Q: What does PBEsol give for Ba₂RuTaO₆ (Fm-3m)?
A: The softest optical mode frequency at q = 0 (negative if unstable) is 124.0 cm⁻¹.

Q: What does PET-OMAD-S (machine-learned potential) give for Al₄P₂AsSb (Cm)?
A: The softest optical mode frequency at q = 0 (negative if unstable) is 61.52 cm⁻¹.

Task: estimate the PET-OMat-S+D3(BJ) (machine-learned potential) result for a two-dimensional (2D) nanosheet of InSbSe₃ (on the lattice of BiSbSe3).
Answer: softest optical mode frequency at q = 0 (negative if unstable) 31.01 cm⁻¹

Task: estimate the PET-OMAD-S (machine-learned potential) result for Cd₅S₂SeTe₂ (I-4m2).
Answer: softest optical mode frequency at q = 0 (negative if unstable) 30.23 cm⁻¹

Q: What does r²SCAN+rVV10 give for TaNbP₂ (P-6m2) (at 8 GPa)?
A: The softest optical mode frequency at q = 0 (negative if unstable) is 197.4 cm⁻¹.

Q: What does rigid-ion Morse (force field) give for Mg₄TiSnO₈ (F-43m)?
A: The softest optical mode frequency at q = 0 (negative if unstable) is 153.9 cm⁻¹.

Q: What does r2SCAN give for TaSbO5 (I4mm)?
A: The softest optical mode frequency at q = 0 (negative if unstable) is -161.3 cm⁻¹.

Task: estimate the PET-OMat-S+D3(BJ) (machine-learned potential) result for wurtzite copper(I) chloride (P6₃mc) (-2% uniaxial strain along [1-100]).
Answer: softest optical mode frequency at q = 0 (negative if unstable) 25.50 cm⁻¹